Computed values

HSEsol gives BaAgP (barium silver phosphide) [P6_3/mmc] a computed energy gap of 0.63 eV.

HSE06 gives Li2CdZnSb2 [I-42d] a computed energy gap of 1.30 eV.

HSE06 predicts that Rb3SeBr [R-3m] has a computed energy gap of 2.82 eV.

HSE06 predicts that Cs3Sr2CaBi3 [Pmmn] has a computed energy gap of 1.51 eV.